First-principles data

compound	symmetry	case	method	remark	result
gaseous BMeF2⁺	-	doublet, cation of: difluoro(methyl)borane	ωB97X-D3(BJ)	a structure keeps a stray imaginary mode	B–C separation 1.876 angstrom; r(B-F) (center to ligand) 1.272 angstrom; smallest carbon–boron–fluorine angle 109 deg; maximum bond angle θ(C-B-F) 113 deg; F–B–F valence angle 138 deg
the aqueous cleavage of the Si-O bond of SiF2-O in the ring SiF2O(SiH2O) (a cluster model of strained SiO2) by water	-	3 further explicit waters, in pure water, associative path	ωB97M-V/C-PCM//B3LYP-D4	this method missed its lab check	complexation free energy at 25 °C (reactant complex minus separated reactants) 30.0 kJ/mol; G_rel of the 1st intermediate (adduct, T = 25 °C, referenced to separated reactants) -25.0 kJ/mol; ΔG(IM2) relative to isolated reactants (adduct, T = 25 °C) -29.4 kJ/mol; ΔGPC relative to isolated reactants (T = 25 °C) -109.5 kJ/mol
Σ5 (310)[001] symmetric tilt coincidence-site-lattice boundary in CsCl-type IrAl with Si occupying the Al site	-	substituting for Al 1.3 Å from the boundary plane, one solute atom per 0.85 nm²	r2SCAN meta-GGA	not checked against measurements	energy change on moving the solute from a substitutional site in bulk IrAl to the segregation site -0.78 eV
SiO2 (amorphous, densified)	-	one H2O molecule	rev-vdW-DF2 on r²SCAN+rVV10 geometries	not checked against measurements; the glass is a bond-switching model	solution energy E_sol at the lowest-energy site (gas-phase reference, negative = bound, median over 5 simulation cells) -0.49 eV
appearance of I⁺ from gaseous CClBrI2 under electron impact (co-products: CClBrI + 2 e⁻)	-	-	B2GP-PLYP-D3(BJ)//ωB97X-D3(BJ)	this method's mean absolute error is over its lab check's limit	0 K thermochemical threshold energy 11.92 eV
the reaction Mo(NH)F6* → Mo(HF)NF5* on Mo/N-terminated β-Mo2N(001)	-	-	rev-vdW-DF2	this method missed its lab check; a reactant or product has no intact minimum; further bonds break past the saddle	reaction barrier measured from the adsorbed reactant 0.81 eV
freestanding (001) film of orthorhombic TiO2 (brookite, space group Pbca) with a thickness of 6 cation layers	-	indexed on a 9.2 × 5.4 × 5.1 Å cell, with 1 H2O taken up on each face per 50 Å² cell	one-shot HSE06 on r²SCAN+rVV10 orbitals and geometries	not checked against measurements; sensitive to the arrangement of H; the k-mesh can miss a band edge	average ionization potential of the two surfaces 8.32 eV
anatase cell of 8 TiO2 units with 1 La and 1 V occupying Ti positions	-	lowest arrangement found, stress-free, space group Cm	r²SCAN+rVV10	not checked against measurements; functionals give different space groups	effective CN of La atoms 5.8; largest deviation of La from its ideal lattice site 0.10 angstrom; mean vanadium–ligand distance 1.776 angstrom; minimum bond length around V 1.659 angstrom; effective CN of V atoms 4.5; largest deviation of V from its ideal lattice site 0.44 angstrom
Si segregated at the Σ3 (112)[1-10] symmetric tilt grain boundary in fcc Ir	-	one solute atom per 0.72 nm²	RPBE	the same calculation in r2SCAN missed its lab check	segregation energy at the preferred site with respect to the substitutional position in bulk Ir (negative = exothermic) -0.48 eV
amorphous InGaZnO4 with a low mass density of 5.24 g cm⁻³	-	Zn atom (bonded to 4 O; 3.74 Å from the defect) at an O vacancy holding one H (charge +1; as H on metal; the missing O was bonded to 1 In, 1 Ga and 1 Zn; nearest metals In at 2.1 Å, Zn at 2.4 Å, Ga at 3.3 Å, In at 3.5 Å and Zn at 3.7 Å)	r2SCAN meta-GGA	such values missed their lab check; a learned potential made the glass; includes a lasting rearrangement of the glass; the sign means little, as η is near 1	C_Q (e²qQ/h) of ⁶⁷Zn 18.0 MHz; electric field gradient asymmetry parameter 0.98
Cl/Ru(0001) (single adatom)	-	-	r²SCAN+rVV10	this method missed its lab check on barriers; the program warned about an electronic state	Ea for hopping along the fast-diffusion direction 0.211 eV
ferroelectric o-phase (Pca21) HfO2 (001) layer between two grounded W (110) contacts	-	8 cation planes thick, bcc W strained to fit the film, abrupt single-domain model, polarization counted from cubic fluorite	r²SCAN+rVV10	not checked against measurements	normal component of the electric field within the film (negative if directed against the polarisation) 1.6 MV/cm
bare (0001) surface of α-Al2O3	-	surface Al atom (bonded to 3 O, and to Cl of the adsorbate; 0.3 Å above the adsorbate-free surface's top heavy atom) beside reacted GeCl4 (split into Cl3Ge (on Al and O) and Cl (on Al)), coverage 0.73 per nm²	HSE06 ΔSCF on r²SCAN+rVV10 geometries	its lab check passed, but had no case like this; other products may be lower	Al 2p3/2 CLS relative to the substrate component 0.26 eV
clean W(110)	-	reaction WCl5 → WCl4* + Cl* at a full inhibitor layer of bis(dimethylamino)dimethylsilane (bound by SiMe2(NMe2)2 → SiC4H12N* + C2H6N*; 1.3 per nm²), 1.48 nm² cell, gas at 10 Pa	transition-state theory on rev-vdW-DF2//r²SCAN+rVV10	not checked against measurements; from a constrained structure, not a true saddle; the adsorbed precursor is ionized, so this holds only at about one per cell; the rate leaves out the wait in a deeper state, so may be far too fast; the top may be a constrained point on the way into the layer; with estimated vibrations	log10(net TOF / s⁻¹) at 250 °C, without competing reactions 4.1; log10(net TOF / s⁻¹) at 400 °C, without competing reactions 4.0; log10(net TOF / s⁻¹) at 550 °C, without competing reactions 3.7
NiAs-type IrSn	P63/mmc	r2SCAN structure	HSE06 + Boltzmann transport with a constant mean free path	not checked against measurements	transverse Lorentz-force magnetoresistance Δρ/ρ (mean over three axes, B × MFP = 100 T nm) 0.95 %; transverse Lorentz-force magnetoresistance Δρ/ρ (mean over three axes, B × MFP = 1000 T nm) 25 %; orbital LMR at B × MFP = 100 T nm (mean of three axes) 0.48 %; orbital LMR at B × MFP = 1000 T nm (mean of three axes) 11 %
interstitial N at the coincidence interface of B20 CoSi(001) with TiN(001)	-	one solute atom per 0.77 nm², matched at 4:9 surface cells, rotated by 0°, TiN strained by -2.4% and -2.4%	RPBE	not checked against measurements; an idealized interface, with no sites tried inside the TiN; the interface was relaxed in a higher electronic state	E_seg,min (bulk interstitial reference in CoSi, negative = bound) -2.99 eV
clean Mo(110)	-	surface Mo atom (bonded to 10 Mo, and to Si of the adsorbate; 0.1 Å above the adsorbate-free surface's top heavy atom) beside the adsorbed product of the step SiH3* → SiH2* + H* (earlier: SiH4 dissociates at its bond to H), coverage 0.89 per nm²	PBEsol ΔSCF on r²SCAN+rVV10 geometries	its lab check passed, but had no case like this; the product may have lower forms	Fermi-referenced Mo 3d5/2 XPS binding energy calibrated to a single measured peak 227.75 eV; Mo 3d5/2 CLS relative to the substrate component -0.14 eV
CsCl-type RuAl(110)–rock-salt TaN(111)–CsCl-type RuAl(110) trilayer with 7 atomic planes of N-terminated TaN	-	listed from the bottom up, matched at 8:12:8 surface cells, strained by up to 3%, each crystal's close-packed rows turned from the last one's by 7° then 7°	r2SCAN meta-GGA	an idealized interface; a layer is distorted or partly rebuilt	sum of net atomic Bader charges in the bottom RuAl per unit area 5.1 e/nm²; Q_Bader/A of the TaN -10.2 e/nm²; net Bader charge per area of the upper RuAl 5.1 e/nm²
zinc-blende TeZn	-	Cd-for-Zn substitution (Cd_Zn), neutral, 1e20 defects/cm³	PBEsol (partly with r²SCAN force constants) + T-matrix and Boltzmann transport	the same calculation in r2SCAN missed its lab check; a lower structure may have been missed; this charge state may not be the stable one	phonon thermal conductivity at 300 K with mean free paths limited to 20 nm by boundary scattering 2.58 W m⁻¹ K⁻¹; phonon thermal conductivity at 300 K with mean free paths limited to 100 nm by boundary scattering 5.22 W m⁻¹ K⁻¹; phonon thermal conductivity at 300 K with mean free paths limited to 1000 nm by boundary scattering 10.5 W m⁻¹ K⁻¹
cubic diamond (C)	-	substitutional Ag atom (Ag_C), in its lowest form at each charge	HSE06 hybrid DFT	-	defect relaxation volume for q = 0 13.7 Å³; formation energy sensitivity to equibiaxial tensile strain in the (001) plane for the defect with charge 0, ∂E_form/∂ε -706 meV/%; formation energy change per unit tensile strain under [110] uniaxial stress, defect charge 0 -349 meV/%
surface-hydroxylated m-HfO2(-111) (2.3 OH_t and 2.3 OH_br per nm²)	-	Zr atom (bonded to 4 N, and to 2 O of the surface) of intact adsorbed Zr(NMe2)4, coverage 0.76 per nm²	PBEsol ΔSCF on r²SCAN+rVV10 geometries	its lab check passed, but had no case like this; its calibration, in a metal, may not carry over; at best metastable, as a reacted form is lower; less sure for a transition metal in a compound	Zr 3d5/2 BE (vs. E_vac of the adsorbate-free surface, one-point calibration to experiment) 185.70 eV
c-Si	-	pair made of a substitutional B atom and a substitutional Ga atom (B_Si–Ga_Si), charge -1, spin 1/2, about C3v symmetry, nucleus: Si with 4 Si at 2.36 to 2.40 Å, 3.63 Å from the atom with the most spin, mean of 3 alike	PBEsol on HSE06 geometries	probably depends on the cell's size	atomic spin population (Voronoi partitioning) 0.030 electrons
gaseous NbCl4	-	name: niobium tetrachloride	ωB97M-V//ωB97X-D3(BJ)	-	contribution of niobium 4d atomic orbitals to the molecular orbital holding the excess electron in the relaxed anion 70 %; contribution of chlorine 3p atomic orbitals to the molecular orbital holding the excess electron in the relaxed anion 24 %; proportion of the added electron's orbital lying outside the occupied shells of the free atoms at the optimized anion geometry 7 %; root-mean-square orbital radius r_rms of the excess electron (relaxed anion) 1.6 angstrom
homoepitaxial Cu adatom on Cu(111) under 1.5% biaxial tensile strain	-	-	transition-state theory on r²SCAN+rVV10	not checked against measurements; only a scale, as the barrier is under 3 kT	single-path hopping rate in the most favorable direction at 25 °C 1.8e+11 s⁻¹; single-path hopping rate in the most favorable direction at 100 °C 2.9e+11 s⁻¹; single-path hopping rate in the most favorable direction at 250 °C 5e+11 s⁻¹; single-path hopping rate in the most favorable direction at 400 °C 6.9e+11 s⁻¹
orthorhombic MoPt2	Immm	(101) top surface, current along [010], single crystal with fully diffuse surfaces	PBEsol + a Boltzmann size-effect model	not checked against measurements; its bulk resistivity comes from a calculation that missed its lab check; the lattice has imaginary phonons at 295 K in one or more functionals	electrical resistivity at T = 295 K for a square cross-section interconnect line with 5 nm width 42.1 uOhm cm; electrical resistivity at T = 295 K for a square cross-section interconnect line with 10 nm width 29.5 uOhm cm; electrical resistivity at T = 295 K for a square cross-section interconnect line with 20 nm width 23.2 uOhm cm
amorphous In2O3	-	O atom (bonded to 4 In at 2.18 to 2.31 Å) (the lower in coupling of 2 such), defect-free, quenched sample 4	HSE06 on r²SCAN geometries	such values missed their lab check; a learned potential made the glass	oxygen-17 quadrupolar coupling C_Q -1.83 MHz
mixed-dimer (2×4) reconstruction of otherwise bare GaP(001)	-	reaction H* + H* → H2(g) (recombinative desorption) at the two atoms of one dimer (Ga-H and P-H), 2.36 nm² cell	transition-state theory on r²SCAN+rVV10	this method missed its lab check on barriers; a higher saddle may lie on the way; the surface rearranged as it relaxed	common logarithm of the reaction rate constant over the barrier (s⁻¹) at T = 400 °C 3.4; common logarithm of the reaction rate constant over the barrier (s⁻¹) at T = 550 °C 5.2; common logarithm of the reaction rate constant over the barrier (s⁻¹) at T = 700 °C 6.4
bare AlN(10-10)	-	Cl atom (bonded to Al of the surface) of reacted SiMe3Cl (split into C3H9Si (on Al and N) and Cl (on Al)), coverage 1.08 per nm²	r²SCAN+rVV10	other products may be lower	Cl–Al(surf) bond length 2.16 angstrom; vertical position with respect to the top non-H surface atom prior to adsorption 2.1 angstrom
Sb-doped 4H-SiC (P6₃mc, 3.0×10²¹ cm⁻³, 6.25% of C sites substituted)	-	periodic array of neutral dopants, site beside 4 Si (hexagonal), at the undoped r2SCAN lattice, site symmetry 3m, no spin-orbit coupling	r2SCAN meta-GGA	not checked against measurements; another form is close in energy, and other methods may prefer it; one dopant per cell can't show mixed charge states	host-band free-carrier count per dopant 0.00
W(110)/amorphous Al2O3/W(110) stack	-	O atom (bonded to 3 Al at 1.85 to 1.86 Å; 4.0 Å into the amorphous Al2O3 from the electrode's outer plane) in a stack	PBEsol ΔSCF on r²SCAN geometries	atoms' shifts narrowly missed their lab check; one small model of the interface; the stack has a lower, rebuilt form; the shift's zero is unsure by a few tenths of an eV	O 1s binding energy shift relative to the average in amorphous Al2O3 at 3 to 5.5 Å from the metal -0.14 eV; initial-state component of the O 1s BE shift (vs. mean BE 3–5.5 Å from the metal in a-Al2O3) 0.05 eV; ΔBE(O 1s) from final-state screening (vs. a-Al2O3 average at 3–5.5 Å from the metal) -0.19 eV
a-Ta2O5 (4.7 OH/nm²)	-	tetrakis(dimethylamido)hafnium adsorbed on a full inhibitor layer of ethanol (bound by EtOH + OH* → C2H5O* + H2O; 4.7 per nm²), less one molecule per cell,, 1.27 nm² cell	transition-state theory on ωB97M-V//r²SCAN+rVV10	not checked against measurements; one patch of a glass that a learned potential made; the slab has a lower form; with estimated vibrations	molecular desorption activation energy from the local Arrhenius slope at 250 °C 1.96 eV; decadic logarithm of the molecular desorption rate constant in s⁻¹ at 150 °C 0.4; decadic logarithm of the molecular desorption rate constant in s⁻¹ at 250 °C 4.8; decadic logarithm of the molecular desorption rate constant in s⁻¹ at 350 °C 7.9
polar Pca2₁ HfO2 containing Gd on 6.25% of cation sites together with compensating O-site vacancies on 1.56% of O sites	-	(001) film at -3% biaxial strain, one quasi-random Hf30Gd2O63 cell, single domain, axis 1 the long one and 3 along the polarization as counted from fluorite	r2SCAN meta-GGA	not checked against measurements; functionals disagree widely	stress-form piezoelectric constant (e33) -0.49 C m⁻²